DFT results

Q: What does r2SCAN give for Mo_Si in A15 V₃Si (1 out of 8)?
A: The substitution energy is 1.69 eV.

Q: What does r2SCAN+rVV10 give for Pt_Ni (site 1 of 4) in monoclinic Ni₄Ti₄Ge₃Si₅ (space group Pm) (1 out of 8)?
A: The substitution energy is -0.52 eV.

Task: estimate the HSE06 result for Hg_Zn (site 2 of 3) in orthorhombic In₃Zn₄Sr₂Ge (space group C222) (1 out of 12).
Answer: substitution energy -0.10 eV

Task: estimate the r2SCAN+D3(BJ) result for Bi substituting for Sb (site 2 of 2) in AuSb4Te7 (space group P-3m1) (1 in 12).
Answer: substitution energy -0.31 eV

Q: What does PET-MAD-S 1.6 (machine-learned potential) give for Sb substituting for As (site 4 of 4) in InGa6As7 (space group I-4m2) (1 in 35)?
A: The substitution energy is 0.60 eV.

Q: What does LDA give for Cl_Te in cubic HgTe (space group F4̄3m) (1 out of 16) (remark: doubtful)?
A: The substitution energy is -0.07 eV.

Task: estimate the mBEEF result for Re substituting for Fe (site 1 of 2) in 6H-BaFeO3 (space group P63/mmc) (1 in 6) (remark: doubtful: it includes the strain energy of another functional's geometry).
Answer: substitution energy -1.05 eV

Task: estimate the LDA result for Se_Te (site 2 of 8) in rhombohedral Cd₇MgTe₈ (space group R3m) (1 out of 24) (remark: doubtful: it includes the strain energy of another functional's geometry).
Answer: substitution energy -0.42 eV